Crystal & Symmetry & Method & Formation energy of a 5 nm nanoparticle from MLIP-relaxed slabs (no DFT relaxation) [eV atom⁻¹] \\
\hline
monoclinic HfSc3O6 & P2_1/m, no. 11 & r²SCAN, with faces that a learned potential relaxed and DFT didn't & -3.516 \\
trigonal VNiTe2 & P-3m1, no. 164 & r²SCAN, with faces that a learned potential relaxed and DFT didn't & -0.212 \\
rhombohedral Ni4BaO8 & R-3m, no. 166 & r²SCAN+U, with faces that a learned potential relaxed and DFT didn't & -1.151 \\
monoclinic VNi2Te3 & P2_1/m, no. 11 & r²SCAN, with faces that a learned potential relaxed and DFT didn't & -0.250 \\
hexagonal Ga3PtPd2Hf3 & P-6, no. 174 & r²SCAN, with faces that a learned potential relaxed and DFT didn't & -0.580 \\
Sc3InO6 & R-3 & r²SCAN+rVV10, with faces that a learned potential relaxed and DFT didn't & -3.201 \\
rhombohedral CeB2C & R-3m, no. 166 & r²SCAN, with faces that a learned potential relaxed and DFT didn't & -0.424 \\
Tl-2212 (Tl2212) & - & r²SCAN, with faces that a learned potential relaxed and DFT didn't & -1.566 \\